We ran HSE06-D3//r2SCAN+rVV10 on CO adsorption on GaN(10-10) bearing Ga–NH2 and N–H terminations, one per top atom (coverage 1.01 per nm², reacted: CH2NO (with NH2 from the surface, on Ga)) (remark: not checked against measurements; other products may be lower) and found that its reactive adsorption energy from the gas (negative if exothermic) is -0.58 eV. When acetic acid adsorbed on bare anatase TiO2(001) (coverage 0.78 per nm², reacted: split into C2H3O2 (on Ti) and H (on O), 1 O-H bond opened) is calculated with r2SCAN+rVV10 (remark: the real surface's reconstruction is left out; the surface is metastable, as it has a lower form; other products may be lower), the reactive adsorption energy from the gas (negative if exothermic) is -2.86 eV.